DFT results

silicon carbide (SiC) [P63mc], S on C's site at the triple Shockley stacking fault (5,3) on (0001), 4H polytype, Zhdanov notation read towards the Si face, charge state 0 by r²SCAN (VASP) (remark: the charge may not stay on the guest) → ΔV_rel at a site remote from the fault plane 11.2 Å3
gaseous CHCO by ωB97M-V//ωB97X-D3(BJ) (remark: not checked against measurements) → adiabatic electron affinity 2.22 eV
rearranged, initially bare β-Si3N4(0001) with 0.7 N/nm² each replaced by 3 Cl, reaction N(surface) + 3 HCl(g) → 3 Cl(surface) + NH3(g), 1.50 nm² slab cell by RPA@PBEsol//r²SCAN+rVV10 (remark: not checked against measurements; a rebuilt layer, which a real surface needn't reach; its edge-sharing tetrahedra may be unusually reactive) → mean reaction energy between zero coverage and this coverage -6.33 eV
gaseous MoF5⁻, triplet, anion of: molybdenum pentafluoride by B2GP-PLYP-D3(BJ)//ωB97X-D3(BJ) (remark: the singlet is spin-contaminated, so the true gap is probably about twice this) → electronic energy difference (singlet minus triplet) 0.43 eV
gas-phase dissociation C3F8⁻ (much stretched) → n-C3F7⁻ + F, parent molecule: octafluoropropane by ωB97M-V//ωB97X-D3(BJ) (remark: not checked against measurements; the ion is at best metastable) → 0 K dissociation energy 3.16 eV
carbon (C) [Fd-3m], tensile axis ∥ [211], all other σ_ij = 0 by r²SCAN → lateral strain ε_lat parallel to [01-1] at 15% axial extension -0.7 %
gaseous SiHFCl, name: chlorofluorosilyl radical by CCSD(T)//ωB97X-D3(BJ) (remark: not checked against measurements) → ionization energy without geometry relaxation 9.23 eV, EA_v 1.27 eV, E(neutral) − E(anion) at the anion's equilibrium geometry 2.78 eV
ScF3(100) slab at its fivefold-coordinated site, reaction Sc* + 3 F* + pyridine(g) → Sc vacancy + ScF3(py)(g) (py = pyridine) at a top Sc atom (originally bonded to 5 F), 1.62 nm² slab cell by rev-vdW-DF2//r²SCAN+rVV10 (remark: not checked against measurements; the vacancy's form may be peculiar to r2SCAN+rVV10) → net reaction energy per atom removed 3.51 eV